First-principles data

Formula, Space group, Case, Theory, Remark, Result
pristine Ni(111), -, "ordered monolayer of the amine C18H39N (R-NH2 → RNH2*, R = octadecyl)", r2SCAN+rVV10 on rev-vdW-DF2 geometries, "not checked against measurements; a small difference, which magnifies errors", "ΔE per added molecule (3.85 → 4.81 molecules/nm², ΔE < 0 favorable) -2.4 eV; ΔE per added molecule (4.81 → 5.50 molecules/nm², ΔE < 0 favorable) -2.1 eV"
alpha-Al2O3, R-3c, "Ca on Al's site next to Ca on Al's site, charge -1, spin 1/2, about C1 symmetry, nucleus: O with 3 Al at 1.85 to 1.96 Å and 1 Ca at 2.40 Å, 2.2 Å from the atom with the most spin", HSE06, -, isotropic ¹⁷O hyperfine constant A_iso -60.4 MHz; ¹⁷O anisotropic hfi parameter (A∥ − a)/2 -70.2 MHz; quadrupolar coupling constant χ of oxygen-17 -6.60 MHz; nuclear quadrupole coupling asymmetry η 0.35; integrated spin magnetization in the atom's Voronoi volume 0.425 electrons; s contribution to the site's PAW-sphere spin magnetisation 0.010 electrons
a shorted capacitor of polar (Pca21) Hf0.5Zr0.5O2 (001) between Ti-ended TiN(111) electrodes, -, "8 cation planes thick, ordered alloy, rock-salt TiN strained to fit the film, abrupt single-domain model, polarization counted from cubic fluorite", TASK on r2SCAN+rVV10 geometries, not checked against measurements; the film became distorted at an interface, out-of-plane electric field E_film (negative if opposed to the polarization P) -3.7 MV/cm
SiI3OH* dissociating to SiI3* + OH* on Mo/Si-terminated tetragonal MoSi2 (110), -, -, harmonic transition-state theory on RPBE//rev-vdW-DF2, -, "decadic logarithm of the forward rate coefficient in s⁻¹ at 200 °C 0.9; decadic logarithm of the forward rate coefficient in s⁻¹ at 300 °C 3.0; decadic logarithm of the forward rate coefficient in s⁻¹ at 400 °C 4.5; log10 of the reverse rate constant in s⁻¹ at 300 °C, per site at unit coverages 3.2; log10 of the reaction probability per gas-surface collision at 300 °C -3.9"
gaseous Ru(dmbd), -, "name: (2,3-dimethylbutadiene)ruthenium", binary-encounter-Bethe (BEB) theory on G0W0 levels//ωB97X-D3(BJ), not checked against measurements, total ionisation cross section σ_ion for 8 eV electrons 0.806 Å²; total ionisation cross section σ_ion for 10 eV electrons 2.44 Å²; total ionisation cross section σ_ion for 12 eV electrons 4.34 Å²; total ionisation cross section σ_ion for 15 eV electrons 7.60 Å²; total ionisation cross section σ_ion for 20 eV electrons 13.2 Å²; total ionisation cross section σ_ion for 30 eV electrons 20.6 Å²
the intermediate in the aqueous oxidation of the Si-H bond of SiH(SiH3)2-H (a cluster model of silicon) by HO2⁻, -, "2 further explicit waters, etchant at 1 mol/L, multistep oxidation; at this point: adduct", B3LYP-D4/C-PCM, -, r(Si–H_leaving) 1.497 Å; new Si–O bond length 1.899 Å; angle subtended at the central atom by the added group and the leaving group 90 deg
polar orthorhombic (Pca21) Hf0.5Zr0.5O2 with Se on 6.25% of the anion sites, -, "stress-free, one quasi-random Hf16Zr16O60Se4 cell, single domain, axis 1 the long one and 3 along the polarization as counted from fluorite", HSE06, not checked against measurements, elastic constant C11 305 GPa; elastic constant C22 309 GPa; elastic constant C33 325 GPa; elastic constant C23 120 GPa; elastic constant C13 91 GPa; elastic constant C12 145 GPa
GaAs, F-43m, "Ga vacancy at the Ga core of the Frank partial of vacancy type, Burgers vector 1/3⟨111⟩, line along ⟨110⟩, fault plane (111), lowest core structure found, one defect per 16.0 Å of line", r2SCAN, not checked against measurements, "+1/-1 charge-state transition energy in the bulk crystal, away from the dislocation, referenced to the bulk valence band edge 0.19 eV; -1/-2 charge-state transition energy in the bulk crystal, away from the dislocation, referenced to the bulk valence band edge 0.30 eV; -2/-3 charge-state transition energy in the bulk crystal, away from the dislocation, referenced to the bulk valence band edge 0.53 eV"
hydroxylated (001) face of anatase-phase TiO2 bearing 4.7 terminal OH groups per square nanometer, -, "surface O atom (bonded to Ti, and to Ta of the adsorbate; accepting an H bond from O; 0.1 Å above the adsorbate-free surface's top heavy atom) beside the adsorbed product of the step O-H* + Ta(NMe2)5 → O-Ta(NMe2)4* + HNMe2, coverage = 0.78/nm2", r2SCAN ΔSCF on r2SCAN+rVV10 geometries, "its lab check passed, but had no case like this; the real surface's full reconstruction is left out; the product may have lower forms", "O 1s BE (vs. E_vac of the adsorbate-free surface, one-point calibration to experiment) 535.49 eV; O 1s core-level shift with respect to the substrate line -0.16 eV; initial-state component of the O 1s binding energy shift with respect to the substrate line -0.38 eV; core-hole screening contribution to the O 1s BE shift relative to the substrate signal 0.22 eV"
rutile SnO2, P4_2/mnm, "substitutional aluminum impurity at the tin site next to a substitutional fluorine impurity at the oxygen site, charge +1, spin 1/2, about Cs symmetry, nucleus: Sn with 6 O at 2.03 to 2.24 Å, 2.24 Å from the atom with the most spin", DD-PBE0 on HSE06 geometries, the isotropic part lacks core polarization, isotropic ¹¹⁹Sn hyperfine coupling constant A_iso 89.3 MHz; ¹¹⁹Sn dipolar hyperfine coupling T (A∥ = a_iso + 2T) 5.68 MHz
orthorhombic platinum silicide (PtSi), Pnma, "freestanding 0.95-nm-diameter nanowire oriented along the [001] direction, 28-atom Pt14Si14 repeat unit, axial transport at 300 K", PBEsol + non-self-consistent spin-orbit coupling on rescaled r2SCAN geometries, "not checked against measurements; partly reconstructed from the ideal cut; gapped, so only thermal carriers conduct and the value is very unsure", ballistic conductance Gb 0.660 G₀; ballistic conductance per unit cross-sectional area 0.0727 ×10¹⁵ S/m²; ballistic conductance per area normalized to the bulk value 0.186; (σ/τ)/(σ/τ)_bulk at equal constant τ 0.0373
wurtzite GaN, -, "substitutional beryllium impurity at the gallium site next to a substitutional phosphorus impurity at the nitrogen site, charge 0, spin 1/2, about Cs symmetry, nucleus: Be with 3 N at 1.73 to 1.74 Å and 1 P at 2.25 Å, part of the defect, 2.25 Å from the atom with the most spin", HSE06, -, isotropic hyperfine coupling constant for ⁹Be 4.01 MHz; dipolar hyperfine coupling constant T of ⁹Be (A∥ = a_iso + 2T) -1.52 MHz; ⁹Be quadrupole coupling constant 1.57 MHz; nuclear quadrupole coupling asymmetry η 0.02; integrated spin magnetization in the atom's Voronoi volume 0.067 electrons; s contribution to the site's PAW-sphere spin magnetisation -0.003 electrons